DFT results

| compound | symmetry | functional | bulk modulus [GPa] |
|---|---|---|---|
| YIrZn₄ | F-43m | r2SCAN | 133 |
| SmAgS2 | P43212 | r2SCAN | 52 |
| Sc₄RhAl | F-43m | r2SCAN | 82 |
| ZrNbV₂Ge₂ | P4mm | r2SCAN | 156 |